Calculated properties

| compound | case | theory | remark | result |
|---|---|---|---|---|
| gaseous WF3(NH2) | name: amidotrifluorotungsten | ωB97M-V//ωB97X-D3(BJ) | not checked against measurements; spin-contaminated | anion vertical detachment energy 1.79 eV |
| gaseous RhH(PF3)2 | name: hydridobis(trifluorophosphine)rhodium | B2GP-PLYP-D3(BJ)//ωB97X-D3(BJ) | not checked against measurements | vertical ionization energy 9.13 eV; first adiabatic ionization energy 8.19 eV; vertical electron affinity (VEA) 1.27 eV; adiabatic EA 1.83 eV; anion vertical detachment energy 2.49 eV |
| CH₃CCH adsorbed on the W (110) facet | - | detailed balance with unit sticking on optB88-vdW//rev-vdW-DF2 | the same calculation in rev-vdW-DF2 missed its lab check on binding energies | log10 k_des (s⁻¹) at 200 °C -26.8; log10 k_des (s⁻¹) at 300 °C -19.1; log10 k_des (s⁻¹) at 400 °C -13.6 |
| tetragonal barium titanate | Sb-for-Ba substitution (Sb_Ba), under the most favourable growth conditions for the dopant, Δμ_Sb = 0 eV and Δμ_Ba = -4.52 eV relative to the elemental phases | r²SCAN with HSE06 band edges | the perfect host is probably unstable at 0 K; not converged with the cell's size; not checked against measurements | formation energy at the VBM for charge state +2 -2.78 eV |